Computed values

| formula | symmetry | case | functional | remark | result |
|---|---|---|---|---|---|
| H in place of one Si atom 4.5 Å below the Mo/Si-terminated tetragonal MoSi2(110) surface | - | H sits at the side of the vacancy, whose formation is included | rev-vdW-DF2 | this method missed its lab check on pure metals | H-for-Si substitution energy vs. ½ H2(g) and bulk Si 2.27 eV |
| hydroxylated monoclinic HfO2 (-111) facet with 2.3 terminal OH and 2.3 μ-OH groups per nm² | - | N atom (in C12H30N4W; bonded to 2 C and W, and to Hf of the surface; N-C 1.47 to 1.48 Å, N-W 2.17 Å, N-surface Hf 2.47 Å) of reacted W(NtBu)2(NMe2)2 (turned into C12H31N4OW (with OH from the slab, on Hf and O)), θ = 0.57 nm⁻² | PBEsol ΔSCF on r²SCAN+rVV10 geometries | its lab check passed, but had no case like this; other products may be lower | BE(N 1s) relative to E_vac of the surface prior to adsorption (single-line experimental calibration) 403.15 eV |
| beta-Si3N4 | - | B substitutional on Si next to a C substitutional on Si (B_Si–C_Si), N↑ − N↓ equivalent to 1 μB at q = 0 and 0 μB at q = -1, higher-lying local minimum at q = -1 | DD-r²SCAN | the pair isn't bound at some charges; such values missed their lab check | 0 K emission peak width (FWHM) for capture of a CBM electron by the 0 charge state 0.68 eV; emission bandwidth at 0 K for hole capture by a center of charge -1 0.65 eV |
| zinc-blende InP | F-43m | P on In's site next to S on P's site, in its lowest form at each charge | DD-r²SCAN | - | relaxation volume in charge state +1 with the Fermi level at the valence band maximum -5.8 Å³; relaxation volume for q = +1, EF at the CBM 8.3 Å³; ∂E^f/∂ε_biax, (001) plane, tensile ε > 0, q = +1, EF = VBM 23 meV/%; lowest slope of formation energy vs. tensile strain among defect orientations, uniaxial stress along [110], charge +1, Fermi level at the valence band maximum -48 meV/%; strain coefficient of the formation energy (tension positive) for uniaxial loading along [110] with free lateral relaxation, most positive over orientations, charge +1, Fermi level at EV 71 meV/% |
| amorphous HfO2 on monolayer WSe2 | - | Hf atom (bonded to 6 O at 1.97 to 2.25 Å and 1 F at 2.13 Å; bonded to the added F; 2.3 Å into the amorphous HfO2 from the interface) at an O dangling bond (backed by two Hf) with F in place of the O (charge 0; 1.4 Å into the amorphous HfO2 from the interface) in a stack | r²SCAN ΔSCF on HSE06+D3(BJ) geometries | atoms' shifts narrowly missed their lab check; one small model of the interface; the frozen core made Hf's shifts 21% too large in test molecules | EB(Hf 4f, with defect) − EB(Hf 4f, same atom without defect) 0.14 eV |
| regular O atom (as a self-trapping site) near the interface of amorphous HfO2 on amorphous InGaZn4O7 | - | 2-coordinated site (all Hf) in amorphous HfO2, 3.7 Å away from interface 1 | HISS | one site in one model; the same calculation in HSE06 missed its lab check | effective correlation energy U for defect charge q = +1 0.00 eV |
| a-InGaZnO4 terminated by OH at an areal density of 6.9 nm⁻² | - | band of the O-H stretch of hydrogen-bonded OH bonded to two Zn (one mode per cell) at the reacting site before the step O-AlCl2* + H2O → O-AlCl(OH)* + HCl (earlier: AlCl3 monomer binds at O-H and loses Cl as HCl), simulation cell of 1.2 nm² | rev-vdW-DF2 | one small patch, and a learned potential made the glass | mean internuclear distance r of the bonds taking part in the stretch 0.985 Å |
| Si_In-substituted γ-InSe (R3m) at an Si fraction of 2% on the In site, 3.4×10²⁰ cm⁻³ | - | 3D bulk layered phase, charge-neutral ordered dopants, site bonded to 3 Se and 1 In, lower half of its layer along z, undoped r2SCAN+rVV10 cell, 3m dopant site, no spin-orbit | r²SCAN on r²SCAN+rVV10 geometries | the same calculation in HSE06 missed its lab check; another form is close in energy, and other methods may prefer it; the sampled k-points may miss some valleys | shift of the absorption edge to higher energy in the dopant-free host with the same number of extra electrons in jellium 0.826 eV; conductivity effective mass of the undoped host with an equal electron concentration in jellium 0.314 m₀; bare free-carrier plasmon energy of the impurity-free host with the same number of added electrons in jellium 1.22 eV |
| the gas-phase dissociative electron attachment e⁻ + TePhCl → TeCl⁻ + Ph | - | - | ωB97M-V//ωB97X-D3(BJ) | not checked against measurements | 0 K thermochemical threshold energy 0.38 eV |
| InAl3As4 | P-43m, #215 | Re substitutional on In (Re_In), ordered compound, μi set to the pure elements | HSE06 hybrid DFT | a hybrid suits this metal reservoir poorly; not checked against measurements | formation energy (EF = Eg/2) 3.36 eV; lowest-formation-energy charge state at midgap 0.00 e; E_f(q = +2, EF = E_VBM) 2.50 eV; E_f(q = +1, EF = E_VBM) 2.67 eV; E_f(q = 0, EF = E_VBM) 3.36 eV; E_f(q = -1, EF = E_VBM) 5.13 eV |
| Nb4N3 | I4/mmm, #139 | B bound to the N vacancy, lowest in energy of the symmetry-distinct N sites, B–Nb coordination number 6 | PBEsol on rescaled r²SCAN geometries | not checked against measurements; includes the vacancy's move to another kind of site; a site further from the vacancy may bind it more | interstitial B–vacancy binding energy without zero-point correction (positive = attractive) -0.17 eV; trapping energy of interstitial boron at the vacancy (positive if trapping is favourable, including r2SCAN zero-point energy) -0.17 eV |
| Ca-Hf co-doped h-BN-like AlN (8.33% Ca, 8.33% Hf of cation sites), constrained to be planar | - | Al40Ca4Hf4N48 SQS supercell, one configuration, coherent with wurtzite (0001) at -2% biaxial strain | r²SCAN+rVV10 | not checked against measurements | energy relative to the wurtzite film 513.7 meV per formula unit |
| anatase TiO2(001) following replacement of oxygen by bromine on the bare surface, 3.1 O/nm² removed and 2 Br added per O | - | removal of one surface atom as TiBr4(g), cell area 1.28 nm² | rev-vdW-DF2//r²SCAN+rVV10 | not checked against measurements; a rebuilt layer, which a real surface needn't reach; an upper bound; the starting surface has a lower form | lowest-energy removal cost among the sites examined, any ligands taken off the surface 2.90 eV |
| Li-Zr co-doped h-BN-like GaN (8.33% Li, 16.7% Zr of cation sites), constrained to be planar | - | zero external stress, random alloy modelled by one Ga36Zr8Li4N48 SQS | DFT-LDA | not checked against measurements | a 3.378 Å; c-axis length 4.574 Å |
| Si replacing C near the SiO2/4H-SiC interfaces on both polar faces (model 3) | - | 0.5 Å into the 4H-SiC from interface 2, the C face, (000-1), of 4H-SiC against SiO2, at a site bonded to 4 Si, Fermi level at the VBM of 4H-SiC, against Si and graphite | r2SCAN meta-GGA | one site in one model; includes a wider rearrangement of the stack; not converged with the cell's size; not checked against measurements | defect formation energy in charge state +1 2.89 eV; defect formation energy in charge state 0 3.22 eV |
| free-standing wurtzite (P6_3mc) GaN(0001) slab with 6 cation layers | - | 2×2 slab model with a 35 Å² cross section, F⁻/H⁺ added to the positive/negative side, 2 per side | r²SCAN+rVV10 | not checked against measurements | average bond distance in metal layer 1 counting from the positively polarised surface 1.916 Å; average bond distance in metal layer 2 counting from the positively polarised surface 1.933 Å; average bond distance in metal layer 3 counting from the positively polarised surface 1.939 Å; average bond distance in metal layer 4 counting from the positively polarised surface 1.939 Å; average bond distance in metal layer 5 counting from the positively polarised surface 1.939 Å; average bond distance in metal layer 6 counting from the positively polarised surface 1.922 Å |
| cuprite (Cu2O) | - | Cl substitutional on O next to a Cu monovacancy (Cl_O–V_Cu), charge state 0 | r2SCAN meta-GGA | such values missed their lab check | initial-state ΔBE(O 1s) vs. defect-free crystal (single atom at r = 2.3 Å from defect center) -1.18 eV; initial-state O 1s core-level binding-energy shift relative to the perfect crystal, averaged over 2 atoms 3.4 Å from the defect center 0.03 eV |
| perovskite BaTiO3 with 4 Sr for Ba and 4 Hf for Ti in 8 formula units | - | one quasi-random cell, stress-free, space group P1 | r²SCAN+rVV10 | not checked against measurements | effective coordination number of Sr 10.9; max. Sr displacement from ideal site 0.14 Å; mean Ti–X distance (X = bonded atom) 1.950 Å; smallest nearest-neighbor distance around Ti 1.839 Å; effective coordination number of Ti 5.3; max. Ti displacement from ideal site 0.16 Å |
| B diffusion along the Σ11 (113)[1-10] symmetric tilt grain boundary in bcc Mo | - | - | r2SCAN meta-GGA | this method missed its lab check | segregation energy referenced to the solute's lowest-energy site in bulk Mo (negative values favor segregation) -3.75 eV |
| α-cristobalite SiO2(101) with 4.9 single silanols per nm² | - | C atom (in C7H12HfN; bonded to H, 2 C and Hf; one of 5 alike) of the adsorbed product of the step O-Hf(C5H5)(NMe2)2* + H2 → O-HfH(C5H5)(NMe2)* + HNMe2 (earlier: HfCp(NMe2)3 binds at O-H and loses NMe2 as HNMe2), coverage 0.61 per nm² | HSE06 ΔSCF on r²SCAN+rVV10 geometries | not checked against measurements; the product may have lower forms | C 1s BE shift from gas-phase CpHf(NMe2)3 (reference atom: C bonded to H, 2 C and Hf) 0.37 eV |
| Cu on the Si site at the (111) twin boundary in MnP-type NiSi | - | one solute per 1.14 nm² of GB, occupying the most loosely packed Si site | r2SCAN meta-GGA | not checked against measurements | E_seg relative to a substitutional site in bulk NiSi (negative if bound) 0.20 eV |
| vacant Si site near the boundary between Si4O5N2 and a Si(001) substrate | - | 0.6 Å into the Si from interface 2, at a site bonded to 2 O + 2 Si | HSE06 hybrid DFT | one site in one model; a metastable level; a nearby site is lower; a lower state of another sort isn't counted; the defect moves or rebonds away from this site; includes a wider rearrangement of the stack; its rebonding leaves an atom further out short of a bond; this method missed its lab check | -1/-2 CTL referenced to the VBM of amorphous Si4O5N2 3.20 eV; depth of the (-1/-2) defect level below the conduction band edge of amorphous Si4O5N2 2.80 eV |
| Si | - | substitutional Te dopant next to an interstitial O atom (Te_Si–O_i), spin-polarized, total moment 0 μB at charge state +2 and 1 μB at charge state +1 | HSE06 hybrid DFT | such values missed their lab check | E_rel (q = +2, from the q = +1 geometry) 0.04 eV; HR factor, q = +2, starting at the q = +1 geometry 1.5; effective phonon energy ħΩ in charge state +2, along the +2/+1 configuration coordinate 24 meV; E_rel (q = +1, from the q = +2 geometry) 0.03 eV; HR factor, q = +1, starting at the q = +2 geometry 1.4; effective phonon energy ħΩ in charge state +1, along the +2/+1 configuration coordinate 23 meV |
| 2H-WS2 | P63/mmc | Cl on S's site, net spin 0 μB at charge +1 and 1 μB at charge 0 | HSE06 hybrid DFT | such barriers missed their lab check, and real ones can be far lower | classical barrier for hole capture at charge state 0 (configuration-coordinate diagram) 0.37 eV |
| a single Ni adatom on Os(0001) | - | - | DFT (PBEsol) | the same calculation in r2SCAN+rVV10 missed its lab check on barriers | adatom migration barrier for hopping in the most favourable direction 0.349 eV |
| reaction ZrCpCl3(g) + 35/2 Al(CH3)3(g) → ZrAl3(s) + 23/2 AlCp(g) + 3 AlCl(g) + 105/2 H2(g) | - | - | optB88-vdW//rev-vdW-DF2 | this method missed its lab check, putting depositions too far uphill | reaction energy from total electronic energies 42.35 eV; reaction free energy at 200 °C with each gas at 1 bar 12.42 eV; reaction free energy at 300 °C with each gas at 1 bar 7.91 eV; reaction free energy at 400 °C with each gas at 1 bar 3.33 eV |
| amorphous In-Ga-Zn oxide (In:Ga:Zn = 3:1:1) | - | In atom (with a share of the trapped electrons; neighbours O at 2.16, 2.17 and 2.22 Å; nearest metal In at 3.04 Å; 2.89 Å from the defect) at interstitial H (charge -1; as a hydroxyl; nearest metals Ga at 2.4 Å, Zn at 2.5 Å, In at 2.6 Å, In at 2.8 Å and In at 2.9 Å) | r²SCAN ΔSCF | not checked against measurements; a learned potential made the glass; it may ionize in a larger cell; metals trap two of the electrons, and in HSE06 such forms are almost never as stable as charge +1; includes a lasting rearrangement of the glass; without the cell's charged background, about 0.2 eV higher per unit of positive charge | EB(In 3d) − ⟨EB(In 3d, defect-free film)⟩ -0.39 eV |
| aqueous-phase rupture of the Si–O linkage in Si(OSiH3)(OH)2-OH, a cluster mimicking SiO2, by HF2⁻ in the presence of NH4⁺ | - | associative route in 1 M pre-associated etchant with 3 extra explicit solvent waters | ωB97M-V/SMD//B3LYP-D4 | this method missed its lab check | ΔE‡_elec(gas) contribution to ΔG‡ (25 °C) -34.1 kJ mol⁻¹; contribution of implicit solvation to the free energy of activation at 25 °C 13.3 kJ mol⁻¹; ZPE correction to the activation free energy at 25 °C 9.9 kJ mol⁻¹; thermal enthalpy term in the activation free energy at 25 °C -3.9 kJ mol⁻¹; entropy correction (-TΔS) to the Gibbs activation energy at 25 °C 61.1 kJ mol⁻¹ |
| Pb2ZrTiO6 | R3m | Ru on Zr's site | HSE06 hybrid DFT | - | minimum Ru–O interatomic distance in charge state 0 1.87 Å; Ru displacement from the ideal lattice site, charge state 0 0.18 Å; minimum Ru–O interatomic distance in charge state -1 1.99 Å; Ru displacement from the ideal lattice site, charge state -1 0.19 Å; minimum Ru–O interatomic distance in charge state -2 2.09 Å; Ru displacement from the ideal lattice site, charge state -2 0.22 Å |
| AlH2(CH3) + H2 → AlH3 + CH4 (gas-phase protonolysis) | - | - | r²SCAN-D4//ωB97X-D3(BJ) | the same calculation in ωB97M-V missed its lab check on activation energies | ΔH‡(298 K) relative to separated reactants on the singlet surface 87.8 kJ mol⁻¹ |
| amorphous Ga-Zn mixed oxide with a molar Ga-to-Zn ratio of 1:1 | - | Zn atom (neighbours O at 1.89, 1.98, 1.99 and 2.20 Å; nearest metal Ga at 2.82 Å; 2.29 Å from the defect) at an O vacancy (charge +2; the missing O was bonded to 2 Ga and 1 Zn; nearest metals Ga at 1.7 Å, Ga at 2.0 Å, Zn at 2.3 Å, Ga at 2.6 Å and Ga at 2.7 Å) | r²SCAN ΔSCF | not checked against measurements; a learned potential made the glass; without the cell's charged background, about 0.2 eV higher per unit of positive charge | EB(Zn 2p) − ⟨EB(Zn 2p, defect-free film)⟩ 0.96 eV |
| near-interfacial arsenic vacancy in the Al2O3/In0.5Ga0.5As(110) system | - | d = 9.1 Å from interface 2 on the In0.5Ga0.5As side, lower In0.5Ga0.5As (110) face contacting Al2O3, 2×Ga + 2×In coordination | HSE06 hybrid DFT | one site in one model; one charge is only metastable; this method missed its lab check; includes rebonding | configuration-coordinate difference ΔQ between the +3 and +1 charge states 18.8 amu^½ Å |